First-principles data

| Formula | Space group | System | Method | Remark | Result |
|---|---|---|---|---|---|
| orthorhombic Fe<sub>2</sub>AlB<sub>2</sub> | Cmmm | - | PBEsol+DMFT | - | largest lasting moment of a d shell in the paramagnet 0.704 μB; largest instantaneous moment of a d shell 1.780 μB; mass enhancement of the quasiparticles 2.217 |
| hexagonal calcium ruthenium trioxide (CaRuO<sub>3</sub>) | P6<sub>3</sub>22 | Y replacing Ca, 1 in 6 | PBEsol+DMFT | - | largest lasting moment of a d shell in the paramagnet 0.921 μB; largest instantaneous moment of a d shell 1.690 μB |
| tetragonal MgTaNi<sub>2</sub> | P4/mmm | (110)-oriented surface, 4.3 Å film | PBEsol+DMFT | - | largest lasting moment of a d shell in the paramagnet 0.037 μB; largest instantaneous moment of a d shell 1.007 μB; mass enhancement of the quasiparticles 1.102 |
| tetragonal TaWCr<sub>2</sub> | P4/mmm | - | PBEsol+DMFT | - | largest lasting moment of a d shell in the paramagnet 0.102 μB; largest instantaneous moment of a d shell 1.851 μB |
| cobalt(IV) oxide (CoO<sub>2</sub>) | - | 2D form | PBEsol+DMFT | - | largest lasting moment of a d shell in the paramagnet 0.687 μB; largest instantaneous moment of a d shell 1.558 μB |
| orthorhombic CaTi<sub>2</sub>O<sub>4</sub> | Cmcm | - | PBEsol+DMFT | - | largest lasting moment of a d shell in the paramagnet 0.228 μB; largest instantaneous moment of a d shell 1.336 μB |
| MnCo2Si | P4/mmm | - | PBEsol+DMFT | - | largest lasting moment of a d shell in the paramagnet 3.292 μB; largest instantaneous moment of a d shell 3.493 μB |
| orthorhombic RbFe<sub>2</sub>Te<sub>3</sub> | Cmcm | neutral Fe vacancy, 24-atom cell | PBEsol+DMFT | - | largest lasting moment of a d shell in the paramagnet 1.930 μB; largest instantaneous moment of a d shell 2.417 μB |
| monoclinic Mg<sub>5</sub>VO<sub>6</sub> | C2/m | F replacing O (site 2 of 2), 1 in 18 | PBEsol+DMFT | - | largest lasting moment of a d shell in the paramagnet 3.767 μB; largest instantaneous moment of a d shell 3.820 μB |
| tetragonal TaRhAl<sub>2</sub> | P4/mmm | - | PBEsol+DMFT | - | largest lasting moment of a d shell in the paramagnet 0.044 μB; largest instantaneous moment of a d shell 1.108 μB; mass enhancement of the quasiparticles 1.028 |
| Y2Cr3FeCo2C2 | Fmmm | - | PBEsol+DMFT | not the ground state | largest lasting moment of a d shell in the paramagnet 1.604 μB; largest instantaneous moment of a d shell 2.418 μB |
| tetragonal NbW | P4/nmm | - | PBEsol+DMFT | - | largest lasting moment of a d shell in the paramagnet 0.066 μB; largest instantaneous moment of a d shell 1.719 μB; mass enhancement of the quasiparticles 1.050 |
| monoclinic FePtCo<sub>2</sub>Mn<sub>8</sub> | Pm | - | PBEsol+DMFT | - | largest lasting moment of a d shell in the paramagnet 1.277 μB; largest instantaneous moment of a d shell 2.413 μB; mass enhancement of the quasiparticles 2.369 |
| Ta5Mo | P-3m1 | (10-10) surface, 8.0 Å film | PBEsol+DMFT | - | largest lasting moment of a d shell in the paramagnet 0.121 μB; largest instantaneous moment of a d shell 1.745 μB; mass enhancement of the quasiparticles 1.016 |
| rhombohedral Zn<sub>2</sub>Cr<sub>3</sub>AlSe<sub>8</sub> | R-3m | - | PBEsol+DMFT | - | largest lasting moment of a d shell in the paramagnet 3.239 μB; largest instantaneous moment of a d shell 3.435 μB |
| Ca2FeSbO6 | P21/c | neutral Ca vacancy, 40-atom cell | PBEsol+DMFT | not the ground state | largest lasting moment of a d shell in the paramagnet 4.665 μB; largest instantaneous moment of a d shell 4.697 μB |